Calculated properties

1. fcc Rb: DFT-PBE electronic density of states near the Fermi level (within about 0.2 eV) 0.900 states/eV per atom, mean Fermi velocity ⟨vF⟩ 7.180 10⁵ m/s
2. CrB-type NbB in No. 63: DFT-PBEsol electronic density of states near the Fermi level (within about 0.2 eV) 0.236 states/eV per atom, mean Fermi velocity ⟨vF⟩ 5.930 10⁵ m/s, directionally averaged bare plasma frequency 4.851 eV, ρ × λ (directional average) 14.06 10⁻¹⁶ Ω m²